Compound  Symmetry  System  Theory  Result
TlAgPbAs2S5  P-1  Fe on As's site  the study of a defect (r²SCAN+rVV10, against HSE06's band edges)  defect formation energy (DFE) with E_F at the center of the band gap, under defect-favoring growth conditions 1.23 eV
In3AlP4  P-43m  Hg on In's site  the study of a defect (r²SCAN, against HSE06's band edges)  defect formation energy (DFE) with E_F at the center of the band gap, under defect-favoring growth conditions 0.66 eV
Sb4Se3S3  Pmc2_1, #26  sulfur self-interstitial (S_i)  the study of a defect (r²SCAN+rVV10, against HSE06's band edges)  defect formation energy (DFE) with E_F at the center of the band gap, under defect-favoring growth conditions 0.94 eV; ΔE_f of the interstitial (E_F at mid-gap, μ of the pure element) 0.88 eV
AgAlGeSe4  I-4  As on Se's site  the study of a defect (r²SCAN+rVV10, against HSE06's band edges)  defect formation energy (DFE) with E_F at the center of the band gap, under defect-favoring growth conditions 1.22 eV
HfTiO4  P-1  interstitial Be  the study of a defect (r²SCAN, against HSE06's band edges)  defect formation energy (DFE) with E_F at the center of the band gap, under defect-favoring growth conditions -0.64 eV; ΔE_f of the interstitial (E_F at mid-gap, μ of the pure element) -2.60 eV
ZrMo2O8  C2/m  Mo on Zr's site  the study of a defect (r²SCAN+rVV10, against HSE06's band edges)  defect formation energy (DFE) with E_F at the center of the band gap, under defect-favoring growth conditions -0.29 eV
AgMg2AlTe4  I-42m  Mg on Al's site  the study of a defect (r²SCAN+rVV10, against HSE06's band edges)  defect formation energy (DFE) with E_F at the center of the band gap, under defect-favoring growth conditions 0.13 eV
Ba2Y2O5  C2/m, #12  oxygen self-interstitial (O_i)  the study of a defect (r²SCAN, against HSE06's band edges)  defect formation energy (DFE) with E_F at the center of the band gap, under defect-favoring growth conditions 0.83 eV; ΔE_f of the interstitial (E_F at mid-gap, μ of the pure element) -0.27 eV
chalcopyrite BeSnP2  -  sulfur interstitial (S_i)  the study of a defect (r²SCAN, against HSE06's band edges)  defect formation energy (DFE) with E_F at the center of the band gap, under defect-favoring growth conditions 3.51 eV; ΔE_f of the interstitial (E_F at mid-gap, μ of the pure element) 2.06 eV
Ag3Cu3P2S8  P1, #1  platinum atom occupying a silver lattice site (Pt_Ag)  the study of a defect (r²SCAN, against HSE06's band edges)  defect formation energy (DFE) with E_F at the center of the band gap, under defect-favoring growth conditions 1.86 eV
Ge4SeS3  P-1  In on Ge's site  the study of a defect (r²SCAN+rVV10, against HSE06's band edges)  defect formation energy (DFE) with E_F at the center of the band gap, under defect-favoring growth conditions 0.66 eV
Ge2SiSe6  C2/c, #15  bismuth atom occupying a germanium lattice site (Bi_Ge)  the study of a defect (r²SCAN+rVV10, against HSE06's band edges)  defect formation energy (DFE) with E_F at the center of the band gap, under defect-favoring growth conditions 0.95 eV; mid-gap defect formation energy minimised over sites and allowed chemical potentials 0.95 eV
Ba3TaAs3O  Pnma, #62  germanium atom occupying a tantalum lattice site (Ge_Ta)  the study of a defect (r²SCAN+rVV10, against HSE06's band edges, with one trapped carrier's self-interaction removed)  defect formation energy (DFE) with E_F at the center of the band gap, under defect-favoring growth conditions 1.14 eV; mid-gap defect formation energy minimised over sites and allowed chemical potentials 1.14 eV
ZnIn2SnO6  R3, #146  silver atom occupying an indium lattice site (Ag_In)  the study of a defect (r²SCAN, against HSE06's band edges)  defect formation energy (DFE) with E_F at the center of the band gap, under defect-favoring growth conditions 2.22 eV
zinc blende GaAs  F-43m, #216  lithium atom occupying a gallium lattice site (Li_Ga)  the study of a defect (r²SCAN, against HSE06's band edges)  defect formation energy (DFE) with E_F at the center of the band gap, under defect-favoring growth conditions 1.00 eV
Cu2HgSiS4  Pmn2_1, #31  platinum atom occupying a copper lattice site (Pt_Cu)  the study of a defect (r²SCAN, against HSE06's band edges)  defect formation energy (DFE) with E_F at the center of the band gap, under defect-favoring growth conditions 1.90 eV